| Formula | Space group | Theory | Shear modulus [GPa] | Young's modulus [GPa] |
|---|---|---|---|---|
| hexagonal ScRuSi | - | PBEsol | 104 | 260 |
| Ge2Ru3O10 | #14 | r2SCAN | 61 | 157 |
| Mo2GeC | #194 | r2SCAN | 83 | 223 |
| scandium bismuth arsenide (Sc3BiAs) | #62 | r2SCAN | 41 | 103 |
| TiV(PO4)3 | #148 | r²SCAN+U+rVV10 | 44 | 107 |
| scandium hafnium sulfide (ScHf2S6) | #164 | r²SCAN+rVV10 | 21 | 53 |
| Hf-Au compound Hf5Au4 | #139 | r2SCAN | 47 | 127 |
| Sr2AgAsTe | #194 | r²SCAN+rVV10 | 30 | 75 |
| titanium platinum boride (Ti5Pt2B8) | #47 | r2SCAN | 173 | 421 |
| Cs2Ba4CuZn4Ge4Si25 | #82 | r2SCAN | 52 | 125 |
| NaBeN | P4/nmm | r2SCAN | 52 | 118 |
| La-Pt-Be compound LaPt3Be2 | #191 | PBEsol | 89 | 227 |
| nickel zinc antimonide (Ni12ZnSb3) | #123 | r2SCAN | 79 | 208 |
| barium magnesium oxide (BaMg2O3) | #71 | r2SCAN | 68 | 171 |
| lithium radium bismuth telluride (LiRaBiTe3) | #63 | r²SCAN+rVV10 | 19 | 48 |
| Mn2GaO6 | Pbcn | r2SCAN | 117 | 297 |